When the Zr_i defect in monoclinic zirconium(IV) oxide (P21/c, No. 14) (charge +1, spin 1/2, about C1 symmetry, nucleus: Zr with 7 O at 2.06 to 2.33 Å and 1 Zr at 2.57 Å, 2.57 Å from the atom with the most spin) is calculated with DD-PBE0 on HSE06 geometries (remark: not checked against measurements), the quadrupole coupling eQVzz/h of ⁹¹Zr is 47.2 MHz.